compound  method  remark  result
monolayer MoSSe (S side down) on Rh(100)  r²SCAN+rVV10 with HSE06 band edges  this method failed a lab check: a barrier's change between two contacts, against spectra  E_c − E_F at the interface 0.767 eV; E_F − E_v at the interface 1.18 eV
a-SiO₂/largely crystalline HfO₂ with a mixed BaO_x–YbO_x layer (75% Ba, 25% Yb)  r²SCAN with HSE06's opening  a learned potential made the glass; 4f levels left out  calculated slab band-gap energy 4.602 eV
crystalline Ti3Nb on amorphous Al2O3 with 4.5 O/nm² between them  r²SCAN with HSE06 band edges  a learned potential made the glass; doubtful  E_F − E_v at the interface 4.387 eV
LaH₂(111) on BeSiN₂(010)  r²SCAN+rVV10  this method failed a lab check: work of separation  ideal work of separation 2.16 J m-2
Pna21 ZnGeN2(010) on P-31m BaSb2O6(10-12)  r²SCAN+rVV10  -  ideal work of separation 1.59 J m-2; closest atomic contact across the interface 1.82 Å; interfacial dipole 0.65 eV
a-HfO₂/crystalline Pd₃Mo interface  r²SCAN with HSE06 band edges  a learned potential made the glass; doubtful  E_F − E_v at the interface 3.393 eV
IrO₂ deposited on GaAs(001)  r²SCAN with HSE06 band edges  this method failed a lab check: a barrier's change between two contacts on one III–V crystal; this method failed a lab check: a barrier's change between two nitrides or other such compounds on Si or Ge  E_c − E_F at the interface 0.97 eV; E_F − E_v at the interface 0.25 eV
Pd₄S(100) on cubic ZrO₂(110)  r²SCAN+rVV10  this method failed a lab check: work of separation  ideal work of separation 1.57 J m-2